compound	space group	case	functional	remark	result
BaSe2	C2/c	Ba vacancy, in the growth that favours it most	r2SCAN+rVV10 with HSE06 band edges	further charges may be stable	formation energy with the Fermi level at midgap 2.00 eV
(100) C14H14Cl2N4Pb surface	P2/c	half a plane of Cl termination above half a plane of Pb, H, half a plane of Cl and C, from the bulk band edges	HSE06	-	ionization energy 6.68 eV
As1 Br1 F6 Pd1	P1	-	r2SCAN+rVV10	-	energy of exfoliation 16.1 meV/Å^2; exfoliation energy per atom 59 meV per atom; vacuum level shift ΔE_vac across the layer 0.07 eV; single-layer thickness (outermost atoms, center to center) 2.65 Å
WZ indium phosphide	-	In-site vacancy	r2SCAN+rVV10 with HSE06 band edges	-	unpaired electron number in the q = +1 state 0.00; unpaired electron number in the q = 0 state 1; unpaired electron number in the q = -1 state 0.00; unpaired electron number in the q = -3 state 0.00
N3 O9 Yb1	P2_1/c	-	HSE06	-	calculated energy band gap of an isolated layer 4.11 eV
(100) Fe1 Si2 Y1 surface	P2_1/m	Y termination above Si	r²SCAN	-	workfunction 3.02 eV
(013) Co1 Ni1 Si1 surface	Pnma	Co1 Ni1 Si1 termination above Co1 Ni1 Si1	r²SCAN	-	mean in-plane tensile surface stress 3.5 N/m
Ca3TaO6	R-3	(10-11) surface, ending in O over Ca, O and Ta and, on the other side, ending in O over Ca	r²SCAN	-	surface energy averaged over both terminations 0.89 J/m^2; average isotropic surface stress (positive = tensile) 0.3 N/m